First-principles data

We ran PET-OMat-S (machine-learned potential) on Cd4Hg2SSe5 in P3m1 (+0.5% uniaxial strain along [0001]) and found that its energy relative to the unstrained cell is 0.137 meV/atom and its uniaxial stress, positive in tension is 0.291 GPa.
When a nanosheet of PbSnO2 (+4% in-plane biaxial strain) is calculated with WC, the energy relative to the unstrained cell is 20.54 meV/atom and the mean in-plane stress, positive in tension is 2.130 N/m.
When orthorhombic ordered Hf0.25Zr0.75O2 in Amm2 (+0.5% biaxial strain parallel to (010)) is calculated with PBEsol, the energy relative to the unstrained cell is 0.361 meV/atom and the mean in-plane stress, positive in tension is 1.419 GPa.
When monoclinic ordered Ga0.25In0.75N in Pm (+1% biaxial strain parallel to (001)) is calculated with PET-MAD-S 1.6 (machine-learned potential), the energy relative to the unstrained cell is 2.252 meV/atom and the mean in-plane stress, positive in tension is 2.484 GPa.
When hexagonal ScMn6Ge6 in P6/mmm (uniaxial strain ∥ [1-100]: +2%) is calculated with PET-OMat-S (machine-learned potential), the energy relative to the unstrained cell is 4.024 meV/atom and the uniaxial stress, positive in tension is 4.520 GPa.
When orthorhombic AlB7N8 in Cmm2 ([001] axis strained by -3%, remaining dimensions unchanged) is calculated with PET-OMat-S+D3(BJ) (machine-learned potential), the energy relative to the unstrained cell is 20.92 meV/atom and the uniaxial stress, positive in tension is -24.58 GPa.
We ran PBEsol on Si-XII (-2% biaxial strain parallel to (0001)) and found that its energy relative to the unstrained cell is 8.785 meV/atom and its mean in-plane stress, positive in tension is -4.030 GPa.
We ran PBE+D3(BJ) on BiSbTe2 in P3m1 (+2.4% biaxial strain in the (0001) plane, other dimensions held) and found that its energy relative to the unstrained cell is 11.20 meV/atom and its mean in-plane stress, positive in tension is 2.195 GPa.
We ran PBEsol on tetragonal ordered Si0.5Ge2.5N4 in I-4 (-0.75% biaxial strain parallel to (001)) and found that its energy relative to the unstrained cell is 1.164 meV/atom and its mean in-plane stress, positive in tension is -1.866 GPa.
When trigonal FeCoNi in P3m1 ([0001] axis strained by +2%, remaining dimensions unchanged) is calculated with MEAM (force field), the energy relative to the unstrained cell is 4.520 meV/atom and the uniaxial stress, positive in tension is 6.260 GPa.
When BaRhAgAs2 in I-4m2 (-3% biaxial strain in the (001) plane) is calculated with SevenNet-l3i5 (machine-learned potential), the energy relative to the unstrained cell is 7.148 meV/atom and the mean in-plane stress, positive in tension is -1.800 GPa.
We ran PET-OMAD-S (machine-learned potential) on orthorhombic WPO5 in Pnma (uniaxial strain ∥ [010]: +1%) and found that its energy relative to the unstrained cell is 0.677 meV/atom and its uniaxial stress, positive in tension is 1.548 GPa.
When BAl3As4 in Amm2 (+1.5% biaxial strain in the (100) plane) is calculated with GFN1-xTB (tight binding), the energy relative to the unstrained cell is 4.129 meV/atom and the mean in-plane stress, positive in tension is 2.252 GPa.
When rhombohedral Na2Sb4O11 in R-3c (-1% biaxial strain parallel to (10-10)) is calculated with PET-OMat-S+D3(BJ) (machine-learned potential), the energy relative to the unstrained cell is 1.820 meV/atom and the mean in-plane stress, positive in tension is -2.463 GPa.
When monoclinic AlCl3 in C2/m (uniaxial strain ∥ [010]: +1%) is calculated with PBEsol+D3, the energy relative to the unstrained cell is 0.474 meV/atom and the uniaxial stress, positive in tension is 0.719 GPa.
We ran r2SCAN on HfTi3N4 in C2/m (-3% biaxial strain in the (100) plane, other dimensions held) (remark: doubtful) and found that its energy relative to the unstrained cell is 41.22 meV/atom.